Simulation summary

At the DFT (r2SCAN) level, monoclinic CuAgAu (P2$_{1}$/m, monoclinic) shows a lightness (L*) of 85, a CIELAB a* of 3, a CIE b* of 10 and a C*$_{ab}$ of 11. At the DFT (r2SCAN) level, Mg6IrBi2 (No. 189) shows a lightness (L*) of 76, a CIELAB a* of 0.00, a CIE b* of 4 and a C*$_{ab}$ of 4. According to r²SCAN+rVV10, Y4BiS2 (Cmcm) has a lightness (L*) of 70, a CIELAB a* of 3, a CIE b* of 10 and a C*$_{ab}$ of 10. At the DFT (r2SCAN) level, Cu2OSe (Cmcm) shows a lightness (L*) of 77, a CIELAB a* of -4, a CIE b* of 8 and a C*$_{ab}$ of 8.